{"compound": "bare Ru(0001) slab", "system": "tris(acetylacetonato)ruthenium adsorbed on a full inhibitor layer of bis(dimethylamino)dimethylsilane (bound by SiMe2(NMe2)2 → SiC6H17N2* + ½ H2; 1.9 per nm²), 1.57 nm² cell, gas at 10 Pa", "method": "transition-state theory on optB88-vdW//r2SCAN+rVV10", "remark": "not checked against measurements; with estimated vibrations", "log10 of the equilibrium fractional coverage by the intact molecule, ignoring reactions (250 °C)": -2.9}